DFT results

With transition-state theory on r²SCAN+rVV10, we obtain for a single copper adatom on copper (100) with indium on a quarter of the top-layer lattice sites (remark: not checked against measurements; the adatom is metastable, as it's lower once it enters or rearranges the surface; the added element's arrangement is assumed) a per-path rate constant for hopping in the lowest-barrier direction at 25 °C of 7100 s⁻¹, a per-path rate constant for hopping in the lowest-barrier direction at 100 °C of 440000 s⁻¹, a per-path rate constant for hopping in the lowest-barrier direction at 250 °C of 4.9e+07 s⁻¹ and a per-path rate constant for hopping in the lowest-barrier direction at 400 °C of 6.7e+08 s⁻¹.

With transition-state theory on RPBE with r²SCAN+rVV10's prefactor, we obtain for a single molybdenum adatom on molybdenum (110) with gold on a quarter of the top-layer lattice sites (remark: not checked against measurements; a lower route may have been missed; the adatom is metastable, as it's lower once it enters or rearranges the surface; the added element's arrangement is assumed) a per-path rate constant for hopping in the lowest-barrier direction at 25 °C of 8.7e-09 s⁻¹, a per-path rate constant for hopping in the lowest-barrier direction at 100 °C of 0.00011 s⁻¹, a per-path rate constant for hopping in the lowest-barrier direction at 250 °C of 5.6 s⁻¹ and a per-path rate constant for hopping in the lowest-barrier direction at 400 °C of 2200 s⁻¹.

With transition-state theory on r²SCAN+rVV10 with PBEsol's prefactor, we obtain for the Cu monomer on Ru(0001) with a quarter of the first-layer atoms replaced by Co (remark: not checked against measurements; the added element's arrangement is assumed) a per-path rate constant for hopping in the lowest-barrier direction at 25 °C of 1.4e+10 s⁻¹ and a per-path rate constant for hopping in the lowest-barrier direction at 100 °C of 3.8e+10 s⁻¹.

Calculations on the Co monomer on Ta(110) with a quarter of the first-layer atoms replaced by Sn with transition-state theory on PBEsol with r²SCAN+rVV10's prefactor (remark: not checked against measurements; functionals disagree on its spin; the added element's arrangement is assumed) yield a per-path rate constant for hopping in the lowest-barrier direction at 25 °C of 1e-10 s⁻¹, a per-path rate constant for hopping in the lowest-barrier direction at 100 °C of 3.4e-06 s⁻¹, a per-path rate constant for hopping in the lowest-barrier direction at 250 °C of 0.47 s⁻¹ and a per-path rate constant for hopping in the lowest-barrier direction at 400 °C of 340 s⁻¹.